According to r²SCAN, a Zn atom (bonded to 4 O; 2.17 Å from the defect) at an O vacancy (charge +2; the missing O was bonded to 1 In, 1 Ga and 1 Zn; nearest metals Zn at 2.2 Å, Ga at 2.5 Å, In at 2.7 Å, Ga at 3.2 Å and In at 3.4 Å) in InGaZnO₄ (amorphous, quench rate = 3 K/ps) (remark: such values missed their lab check; a learned potential made the glass) has a C_Q(⁶⁷Zn) of 41.5 MHz and an EFG asymmetry parameter η of 0.83.